According to RPBE, a regular Si-Si bond near the interface of SiO2 on relaxed Si0.25Ge0.75(001) (0.7 Å into the Si0.25Ge0.75 from interface 2, total charge 0, reaction: Si-Si + H2O → Si-OH + H-Si) (remark: one path at one site in one model; the bonds that change differ from those named; the reactants have a lower arrangement; not checked against measurements) has an initial-state energy relative to the isolated neutral site and gas-phase H2O of 0.71 eV.